Simulation summary

Formula; Functional; Remark; Closest Ti-Ti approach [Å]
(11-23)[1-100] symmetric tilt grain boundary of hcp Ti; DFT (r2SCAN); may depend on the cell's size; 2.64